With SOGGA11, we obtain for monoclinic Co₂NiCu₃Sn₂ [Pm, #6] (+0.5% uniaxial strain along [001]) a net magnetization of 0.19 μB/atom.
Calculations on rhombohedral Co₂CrGaO₆ [R3, #146] (+0.8% biaxial strain in the (0001) plane) with WC yield a net magnetization of 0.30 μB/atom.